According to r2SCAN+rVV10, the reaction [C4H7O2]* + HfCl4 → Cl* + [C4H7O2]HfCl3 at a full inhibitor layer of butanoic acid (bound by nPrCOOH + OH* → C4H7O2* + H2O; 3.4 per nm²), less one molecule per cell, on amorphous SiO2 with 4.1 OH per nm² (1.45 nm² cell) (remark: not checked against measurements; a higher saddle may lie on the way; an unconfirmed saddle; one patch of a glass that a learned potential made; the slab has a lower form) has a transition-state energy (relative to the separated reactants) of 0.05 eV and an activation barrier (from the adsorbed state) of 1.89 eV.